GaAl4PAs4 in Imm2, (010) surface plane, thickness t = 10.0 Å
functional: HSEsol
calculated smallest direct gap: 2.039 eV